Simulation summary

Formula & Symmetry & System & Theory & Unit-cell edge length a [Å] & Cell length c [Å] & Density ρ [g/cm³] & Average nearest-neighbour interatomic distance [Å] & Smallest first-neighbour distance of lithium [Å] & Distance from Li to its farthest first-shell neighbor [Å] \\
\hline
NbBiLi₂O₆ & P4/m, #83 & at a pressure of 4 GPa & DFT-r2SCAN & 5.424 & 3.979 & 5.840 & 2.055 & 2.380 & 2.380 \\